First-principles data

| compound | symmetry | functional | ρ(300 K) [micro-ohm cm] |
|---|---|---|---|
| tetragonal Pd3AuTl2Se | #139 | r²SCAN | 83 |
| cubic Y3SnB | #221 | r²SCAN | 75 |
| hexagonal LaGa2 | #191 | r²SCAN | 53 |
| hexagonal Sc2B2S | #187 | r²SCAN | 17 |
| MgAgGe | P4/nmm | r²SCAN | 13 |
| BaCoRuAs2 | I-4m2 | PBEsol | 39 |
| CaPd2As2 | I4/mmm | r²SCAN | 27 |
| orthorhombic Ti2Ir2AlB2 | #65 | PBEsol | 10 |
| tetragonal SrSnAs | #129 | r²SCAN | 58 |
| Lu2OsAu | Fm-3m | r²SCAN | 8 |
| trigonal ordered K2.5Li2.5Sb | #164 | PBEsol | 16 |
| tetragonal YTe2 | #129 | PBEsol | 29 |
| tetragonal GaZr2GeTe2 | #115 | r²SCAN | 24 |
| SrLaOs2N4 | P4/mmm | r²SCAN | 10 |
| trigonal Sc3N2S | #164 | PBEsol | 15 |
| cubic RhCuBe2 | #225 | r²SCAN | 8 |